- clean GaAs(110), surface As atom (bonded to 2 Ga and As; 1.0 Å above the adsorbate-free surface's top heavy atom) beside reacted SF6 (split into F3S (with no bond to the surface) and 3 × F (on Ga)), coverage 0.74 per nm²: PBEsol ΔSCF on r2SCAN+rVV10 geometries (remark: its lab check passed, but had no case like this; other products may be lower) E_B(As 3d5/2) − E_B(substrate As 3d5/2) 0.24 eV